PBEsol on HSE06 geometries gives Al on Ti's site next to Y on Ti's site in anatase TiO2 in I41/amd (charge -1, spin 1/2, about Cs symmetry, nucleus: Y with 6 O at 2.12 to 2.34 Å, part of the defect, 2.34 Å from the atom with the most spin) (remark: this charge is never the stable one) a Voronoi atomic spin population ρ of -0.001 electrons.